First-principles data

Formula & Space group & Theory & Mean spacing of the layers [Å] \\
\hline
TiSn2S6 & C2/m & r2SCAN+D3(BJ) & 5.856 \\
InGaSe$_{2}$ & Cm & r2SCAN+D3(BJ) & 4.745 \\
Ga$_{4}$TeSe$_{3}$ & P2/m & r2SCAN+D3(BJ) & 8.178 \\
zirconium triselenide & P2$_{1}$/m & r2SCAN+D3(BJ) & 9.394 \\
BiSb$_{3}$Se$_{3}$Te$_{3}$ & Cm & PBE+D3(BJ) & 9.749 \\
TaWS$_{4}$ & C2/m & PBE+D3(BJ) & 5.985 \\
WMoS$_{3}$Se & Cm & r2SCAN+D3(BJ) & 6.283 \\
NaGeI$_{3}$ & P2$_{1}$/m & PBE+D3(BJ) & 5.607 \\
Zn2Sn2Se3Te3 & Cm & PBE+D3(BJ) & 7.285 \\
SnPtS$_{4}$ & P2/m & PBE+D3(BJ) & 5.301 \\
TiSnS$_{4}$ & P2/m & PBE+D3(BJ) & 5.568 \\
CuGaI$_{4}$ & C2/m & PBE+D3(BJ) & 6.661 \\